| formula | space group | system | functional | result |
|---|---|---|---|---|
| cubic V6NiSi | Pm-3, cubic | - | LDA | density of states within about 0.2 eV of the Fermi level 1.773 states/eV per atom; largest spin moment on one atom 0.000 μB |
| trigonal Zr2TiCN2 | P3m1, trigonal | +2.4% shear strain between [0001] and [1-100] | r²SCAN | density of states within about 0.2 eV of the Fermi level 0.314 states/eV per atom; energy relative to the unstrained cell 3.867 meV/atom; shear stress 4.403 GPa |
| tetragonal Fe2TlS2 | I4/mmm, tetragonal | - | LDA (VWN) | density of states within about 0.2 eV of the Fermi level 0.336 states/eV per atom |
| orthorhombic Co3Pd4Ni | Pmm2, orthorhombic | +0.5% uniaxial strain along [010] | r²SCAN | density of states within about 0.2 eV of the Fermi level 0.869 states/eV per atom; spin polarisation near the Fermi level -71.60 %; largest spin moment on one atom 2.172 μB |